Compound; Case; Method; Remark; Share of the carriers on layer 1 from the bottom with 3×10¹³ holes per cm²; Share of the carriers on layer 2 from the bottom with 3×10¹³ holes per cm²; Share of the carriers on layer 3 from the bottom with 3×10¹³ holes per cm²; Share of the carriers on layer 4 from the bottom with 3×10¹³ holes per cm²; Share of the carriers on layer 1 from the bottom with 1×10¹³ holes per cm²; Share of the carriers on layer 2 from the bottom with 1×10¹³ holes per cm²
4-monolayer-thick WS2 film stacked AbA/BcB/AbA/BcB from bottom to top; stacking listed bottom to top, anions in uppercase, symmetric dual-gate doping, electronic temperature 300 K, fixed atomic positions; LDA; not checked against measurements; 0.15; 0.37; 0.33; 0.16; 0.12; 0.41